DFT results

Task: estimate the HSE06-D3(BJ)//r2SCAN+rVV10 result for the etch step (*O)2Si(OH)2 + H2O(g) → (*O)Si(OH)3 + *OH (H2O breaking the Si-O back bond, with a neighbouring group of the surface as the proton's relay; once the site has reacted with 1 H2O) on a-SiO<sub>2</sub> (1.4 free OH nm⁻²) (at the Si that starts bonded to O at 1.61, O at 1.63, O at 1.63 and O at 1.64 Å, whose 1.63 Å bond breaks, 1.45 nm² cell) (remark: one patch of a glass that a learned potential made; one site of one small amorphous model; other bonds change too; the surface is metastable, as it has a lower form).
Answer: calculated thin-slab energy gap with the products still on the surface, taking surface states into account 6.67 eV